reaction Ni(CH3C(O)CC(CH3)O)(acac)* → Ni(acac)* + CH3C(O)CC(CH3)O* on Al/Ni-terminated NiAl(110), acac: acetylacetonate by optB88-vdW//rev-vdW-DF2 (remark: this method puts whole depositions too far uphill) => surface reaction energy ΔE, each adsorbate in its own cell 0.18 eV
lone gold atom on a free-standing one-layer 1H-MoTe2 membrane with one vacant Te column (two Te atoms missing), at the saddle point for penetration through the sheet by r2SCAN+rVV10 => vertical distance from the sheet midplane 1.64 Å, net Bader charge of Au -0.52 e, m_Hirshfeld(Au) 0.05 μB, total magnetic moment 1 μB, minimum Au–Mo distance 2.68 Å, E_def(sheet) 1.88 eV
elementary step CH3NH2* → CH2NH2* + H* at the Co/Si-terminated (110) surface of CoSi2 by harmonic transition-state theory on optB88-vdW//rev-vdW-DF2 (remark: the same calculation in rev-vdW-DF2 missed its lab check on barriers) => base-10 logarithm of the forward reaction rate constant in s⁻¹ at 200 °C -0.2, base-10 logarithm of the forward reaction rate constant in s⁻¹ at 300 °C 1.9, base-10 logarithm of the forward reaction rate constant in s⁻¹ at 400 °C 3.4, log10 of the backward rate constant in site⁻¹ s⁻¹ at 300 °C and unit coverages 3.1, log10 of the fraction of gas-phase collisions with the surface that lead to reaction at 300 °C -4.7
amorphous InGaZnO4 (cooled at 270 K/ps), Ga atom (neighbours O at 1.78, 1.84, 1.92 and 1.93 Å; nearest metal Ga at 2.73 Å; 2.01 Å from the defect) at an O vacancy (charge +2; the missing O was bonded to 1 Ga and 2 Zn; nearest metals Ga at 2.0 Å, Ga at 3.0 Å, Zn at 3.0 Å, Zn at 3.0 Å and Ga at 3.1 Å) by LAK on r2SCAN geometries (remark: such values missed their lab check; a learned potential made the glass; includes a lasting rearrangement of the glass) => ⁷¹Ga NMR quadrupolar coupling parameter C_Q 27.2 MHz, asymmetry η_Q of the quadrupole coupling tensor 0.68
a free-standing (100) film of 8 cation layers cut from tetragonal (P42/nmc) HfO2, indexed on a 3.6 × 3.6 × 5.2 Å cell, with 1 NH3 taken up on each face per 37 Å² cell by r2SCAN+rVV10 (remark: not checked against measurements; it may have no barrier to the lower form; rough, as the bare film leaves this phase; only metastable) => adsorption energy per NH3 relative to the bare film (negative if favorable) -0.960 eV
parallel bilayer of SnSe2 on GaSe midway between AbbA BcA and AbbA CaB stacking, site order bottom to top, uppercase = anion, coherently strained layers by HSE06-D3(BJ) on r2SCAN+rVV10 geometries (remark: not checked against measurements) => electrostatic potential step Δφ across the slab (vacuum above minus below) -26.3 mV
one Ga atom on free-standing pristine monolayer h-BN, at the transition state for passing through by r2SCAN+rVV10 => E_def(sheet) 12.12 eV
SiI3CH3(a) → SiI2CH3(a) + I(a) on the Si-terminated (112) face of the tetragonal polymorph of WSi2 by RPBE//rev-vdW-DF2 (remark: not checked against measurements) => surface reaction energy ΔE, each adsorbate in its own cell -1.57 eV
the reaction CH3C(C)C(CH2)CH3* + O* → CH3C(CH2)C(C)CH2* + OH* on Ru(10-15) by rev-vdW-DF2 => d_TS(C-H), breaking bond 1.43 Å, H-O bond length in the transition state (forming bond) 1.20 Å, transition-state imaginary-mode wavenumber with immobile slab atoms, sign dropped 1403 cm⁻¹, q_ads(TS), net Bader charge -1.33 e, zero-point energy correction to the forward activation energy -0.11 eV
reaction of MoCl5 with HI to form MoCl4I and HCl in the gas phase by transition-state theory with Eckart tunneling on PBE0-D3(BJ)//ωB97X-D3(BJ) (remark: the same calculation in ωB97M-V missed its lab check on rates) => common logarithm of the high-pressure limiting rate coefficient in cm³ molecule⁻¹ s⁻¹ at 100 °C -15.5, common logarithm of the high-pressure limiting rate coefficient in cm³ molecule⁻¹ s⁻¹ at 200 °C -15.1, common logarithm of the high-pressure limiting rate coefficient in cm³ molecule⁻¹ s⁻¹ at 300 °C -14.8, common logarithm of the high-pressure limiting rate coefficient in cm³ molecule⁻¹ s⁻¹ at 400 °C -14.6
single interstitial Cu atom in a-WO3, defect charge +2, E_F at mid-gap, mean over cells (lowest-energy site in each) by HSE06 on r2SCAN geometries (remark: not checked against measurements; a learned potential made the glass; the glass settled further in some cells) => E_sol (ref. free Cu atom) -6.19 eV
gaseous Ti(NMe2)(OH)2, name: (dimethylamido)dihydroxotitanium by binary-encounter-Bethe (BEB) theory on Hartree-Fock orbitals with an ωB97M-V threshold (remark: not checked against measurements; Hartree-Fock's electronic state may differ from DFT's) => maximum total electron ionization cross section σ_max 14.9 Å², electron impact energy at maximum σ_ion 82 eV